When the reaction O-H* + Ru(EtCp)2 → O-Ru(EtCp)* + EtCpH (Ru(EtCp)2 = bis(ethylcyclopentadienyl)ruthenium) at a full inhibitor layer of pivalic acid (bound by tBuCOOH + OH* → C5H9O2* + H2O; 2.8 per nm²), less one molecule per cell, on amorphous SiO2 surface with an OH density of 4.1 nm⁻² (A = 1.45 nm², P = 10 Pa) is calculated with transition-state theory on HSE06-D3(BJ)//r2SCAN+rVV10 (remark: not checked against measurements; one patch of a glass that a learned potential made; the separated products may be too high; the slab has a lower form; with estimated vibrations), the Arrhenius activation energy for desorption of the gaseous product at 250 °C is 1.12 eV and the base-10 logarithm of the product desorption rate constant in s⁻¹ at 250 °C is 7.0.
We ran HSE06 on N-site C in BN (space group F-43m) (charge 0, spin 1/2, about C3v symmetry, nucleus: N with 4 B at 1.53 to 1.58 Å, 2.62 Å from the atom with the most spin, mean of 3 alike) and found that its ¹⁴N Fermi contact hyperfine constant is 3.94 MHz, its dipolar hyperfine coupling T of ¹⁴N (A∥ = A_iso + 2T) is 2.73 MHz, its e²Qq/h (¹⁴N) is 0.39 MHz, its EFG asymmetry parameter η is 0.59, its Voronoi spin population of the atom is 0.040 electrons and its PAW-sphere s spin population of the atom is 0.002 electrons.
We ran r2SCAN-D4//ωB97X-D3(BJ) on the gas-phase reaction between AlF3 and SiH2 yielding the insertion product Al(SiH2F)F2 (remark: the same calculation in ωB97M-V missed its lab check on activation energies) and found that its relative enthalpy ΔH of the singlet TS in step 2 of 2 at 298 K (separated reactants as zero) is -156.6 kJ/mol.
When the gas-phase reaction InHF2 → InHF + F is calculated with a collision-limit estimate on PBE0-D3(BJ) (remark: not checked against measurements), the log10 of an upper bound on the high-pressure rate constant in s⁻¹ at 200 °C is -32.6, the log10 of an upper bound on the high-pressure rate constant in s⁻¹ at 300 °C is -23.9 and the log10 of an upper bound on the high-pressure rate constant in s⁻¹ at 400 °C is -17.9.
We ran rev-vdW-DF2 on Cu(dmap)2 adsorbed on Al-terminated θ-CuAl2(001) precovered with 3.8 CH3 per nm² (1.83 nm² cell, dmap: 1-dimethylamino-2-propoxide) (remark: the surface itself rearranges; the layer rearranges into a higher form than its reference, and a lower one may exist; the search may have missed a lower arrangement of the layer) and found that its q_ads (Bader) is -2.34 e, its adsorption-induced work function change is -1.34 eV and its top harmonic vibrational frequency of the adsorbed species is 3055 1/cm.
When the band of the C-C stretch of CH3 bonded to C (mixed with the skeletal bend at Zn bonded to C and two O; one mode per cell) at the reacting site after the step O-H* + ZnEt2 → O-ZnEt* + C2H6 on OH-covered monoclinic HfO2(-111) (2.3 terminal OH nm⁻², 2.3 bridging OH nm⁻²) (A_cell = 1.3 nm²) is calculated with rev-vdW-DF2 (remark: such values missed their lab check in r2SCAN+rVV10; the product may have lower forms), the harmonic normal-mode frequency is 979 1/cm.
When the gas-phase adduct of MoCl4 with SiH3N(CH3)2 preceding ligand exchange to Mo(N(CH3)2)Cl3 and SiH3Cl (triplet spin state) is calculated with ωB97M-V//ωB97X-D3(BJ) (remark: not checked against measurements), the ΔH_298 with respect to the isolated reactants is -89.6 kJ/mol.
We ran HSE06 on Ga-site Hg in beta-Ga2O3 (Ga site in a shell of 6 O, mean radius 2.00 Å, charge states 0 and -1 with net moments of 1 μB and 0 μB respectively) (remark: the host also self-traps holes; from an extrapolated curve; such barriers missed their lab check, and real ones can be far lower) and found that its hole capture barrier Eb (classical, CCD, initial charge state q = -1) is 0.17 eV.